DFT results

Compound	Space group	Method	Directionally averaged hole effective mass (harmonic mean) [mₑ]
Al₂SbAs	P3m1	r2SCAN+rVV10	0.263